{"compound": "N at the Ru(0001)/Ta-terminated WC-type TaN(0001) coincidence interface", "system": "areal solute density 1/1.01 nm⁻², commensurate 16:13 surface cells, θ = 13.9°, ε(TaN) = 2.2%, 2.2%", "method": "r2SCAN", "remark": "not checked against measurements; an idealized interface, with no sites tried inside the TaN; the host has moments that may be an artifact; the conductor would break within itself first", "E_seg^FS, interstitial solute from bulk Ru to the Ru fracture surface (negative = bound) [eV]": -3.14}